* TlF (space group Pbcm), sheet, 1 layer: r2SCAN+rVV10 valence band maximum below the vacuum level 6.09 eV
* HgZn3STe3 (space group P3m1), (11-20) surface, 6.4 Å film: r²SCAN valence band maximum below the vacuum level 5.63 eV
* Mg2ZnTe3 (space group Cc), (010) surface, 13.4 Å film: LDA valence band maximum below the vacuum level 5.86 eV
* B1 C3 K2 N3 (space group Fdd2), (010) facet, d_slab = 10.0 Å: r2SCAN+rVV10 valence band maximum below the vacuum level 3.90 eV
* YInV2O8 (yttrium indium vanadium oxide) (space group I-4m2), (100) facet, d_slab = 10.5 Å: r2SCAN+D3(BJ)-ATM valence band maximum below the vacuum level 7.67 eV
* Cd3 Hg1 S2 Se2 (space group R3m), (11-20) facet, d_slab = 6.3 Å: HSE12 valence band maximum below the vacuum level 6.39 eV
* As1 Cl1 Sr2 (space group R-3m), (11-20) facet, d_slab = 8.9 Å: LDA valence band maximum below the vacuum level 3.30 eV
* rock-salt AgCl (space group Fm-3m), (001) surface, 13.6 Å film: r²SCAN valence band maximum below the vacuum level 5.63 eV; vs experiment: AgCl (Fm-3m): ionisation energy 6 eV (photoemission threshold)
* HfZrS4 (hafnium zirconium sulfide) (space group C2/c), free-standing 2D crystal, thickness 1 layer: r2SCAN+D3(BJ)+SOC valence band maximum below the vacuum level 6.67 eV
* Al5 As1 P4 (space group Cm), (010) facet, d_slab = 3.9 Å: r²SCAN valence band maximum below the vacuum level 6.22 eV
* Cd1 K2 Si1 Te4, thin film exposing the (100) face, thickness t ≈ 13 Å (ordered-cell indices), Se substitution at the outermost Te sites: HSE06 valence band maximum below the vacuum level 5.77 eV
* RbK4F5 (rubidium potassium fluoride), thin film exposing the (110) face, film thickness ~11 Å, {321}-oriented with respect to the parent cubic axes, Tl in place of the outermost K: r²SCAN valence band maximum below the vacuum level 6.49 eV
* Al3 As3 In2 P2 (space group C2), (100) facet, d_slab = 13.6 Å: r2SCAN+SOC valence band maximum below the vacuum level 4.86 eV
* SnGe3S2Se2 (space group R3m), (11-20) surface, 5.9 Å film: PBEsol valence band maximum below the vacuum level 4.65 eV
* SrPbSe2 (strontium lead selenide) (space group R-3m), (11-20) facet, d_slab = 4.4 Å: r²SCAN valence band maximum below the vacuum level 4.85 eV
* Na1 S2 Sb1, thin film exposing the (001) face, ~11 Å thick: HSEsol valence band maximum below the vacuum level 4.95 eV
* PdAgO2 (palladium silver oxide) (space group C2/m), (100) facet, d_slab = 5.7 Å: WC valence band maximum below the vacuum level 4.10 eV
* SrZnO2 (space group Pnma), (100) surface, 14.5 Å film: HSE06 valence band maximum below the vacuum level 5.94 eV
* Ba3 Po1 Se2 (space group P-3m1), (10-10) facet, d_slab = 12.3 Å: r²SCAN valence band maximum below the vacuum level 3.89 eV
* Bi2Sb2STe5, neutral Te vacancy (site 3 of 5) in a sheet, 20-atom cell: PBEsol (remark: doubtful) valence band maximum below the vacuum level 4.76 eV
* H1 I2 K1 (space group I4/mcm), (100) facet, d_slab = 7.9 Å: PBEsol valence band maximum below the vacuum level 6.52 eV
* InGaAlAs3 (indium gallium aluminum arsenide) (space group P3m1), (11-20) facet, d_slab = 6.2 Å: HSE06 valence band maximum below the vacuum level 5.54 eV
* scheelite LuPO4, (001) facet, d_slab = 13.7 Å: HISS valence band maximum below the vacuum level 9.20 eV
* Ca2HgI4 (calcium mercury iodide) (space group R-3m), free-standing 2D crystal, thickness 1 layer: r2SCAN+rVV10 valence band maximum below the vacuum level 6.29 eV